First-principles data

compound	symmetry	system	method	remark	result
α-quartz silicon dioxide	-	nearest-neighbor As_Si–V_Si pair, charge 0, spin 1/2, about C1 symmetry, nucleus: O with 1 O at 1.33 Å, part of the defect and with the most spin	HSE06 hybrid DFT	-	¹⁷O Fermi contact term -45.1 MHz; anisotropic part b of the ¹⁷O hyperfine interaction (A∥ = a_iso + 2b) -122 MHz; CQ(¹⁷O) 20.2 MHz; η 0.52; spin density integrated over the atom's Voronoi cell 0.726 electrons; net s-electron spin within the atom's projector augmented-wave sphere 0.011 electrons
monoclinic hafnium dioxide	P2_1/c	Mo_i center, charge -3, spin 1/2, about C1 symmetry, nucleus: O with 4 Hf at 2.17 to 2.28 Å and 1 Mo at 2.23 Å, 2.23 Å from the atom with the most spin	PBEsol on HSE06 geometries	this charge is never the stable one	¹⁷O Fermi contact term -50.0 MHz; anisotropic part b of the ¹⁷O hyperfine interaction (A∥ = a_iso + 2b) -4.25 MHz; CQ(¹⁷O) -1.61 MHz; spin density integrated over the atom's Voronoi cell 0.034 electrons
alpha-aluminium oxide	R-3c	Cu_Al center, charge +1, spin 1/2, about C1 symmetry, nucleus: O with 1 Cu at 1.86 Å and 3 Al at 1.90 to 2.05 Å, 1.86 Å from the atom with the most spin	PBEsol on HSE06 geometries	-	¹⁷O Fermi contact term -3.68 MHz; anisotropic part b of the ¹⁷O hyperfine interaction (A∥ = a_iso + 2b) 1.77 MHz; CQ(¹⁷O) -8.17 MHz; spin density integrated over the atom's Voronoi cell -0.011 electrons
IGZO (InGaZnO4)	P2/m	nearest-neighbor N_O–Zn_Ga pair, Ga and Zn ordered in rows, charge +1, spin 1/2, on the O site with 2 Ga and 2 Zn at a mean 1.99 Å, about Cs symmetry, nucleus: O with 1 Ga at 1.88 Å and 3 Zn at 1.96 to 2.20 Å, 3.25 Å from the atom with the most spin, mean of 2 alike	DD-PBE0 on HSE06 geometries	this charge is never the stable one	¹⁷O Fermi contact term -3.61 MHz; anisotropic part b of the ¹⁷O hyperfine interaction (A∥ = a_iso + 2b) -1.62 MHz; CQ(¹⁷O) 2.85 MHz; spin density integrated over the atom's Voronoi cell 0.008 electrons
β-gallia	C2/m	Cr_Ga center, charge +2, spin 1/2, on the Ga site with 4 O at a mean 1.84 Å, about Cs symmetry, nucleus: O with 1 Cr at 1.71 Å and 2 Ga at 1.92 to 2.13 Å, 1.71 Å from the atom with the most spin, mean of 2 alike	PBEsol on HSE06 geometries	-	¹⁷O Fermi contact term 3.39 MHz; anisotropic part b of the ¹⁷O hyperfine interaction (A∥ = a_iso + 2b) -8.66 MHz; spin density integrated over the atom's Voronoi cell 0.018 electrons